Simulation summary

| Crystal | System | Theory | Remark | Core-level C 1s binding-energy shift (relative to C bonded to H and 2 C in gaseous PhSH, C-C 1.39 to 1.40 Å, after adding the adsorbate-free surface's work function) [eV] |
|---|---|---|---|---|
| adsorbate-free Co(0001) | C atom (bonded to H and 2 C, and to Co of the surface; C-C 1.43 to 1.44 Å, C-surface Co 2.36 Å; one of 2 alike) of intact adsorbed PhSH, coverage 1.19 per nm² | PBEsol ΔSCF on r²SCAN+rVV10 geometries | not checked against measurements; at best metastable, as a reacted form is lower | -0.36 |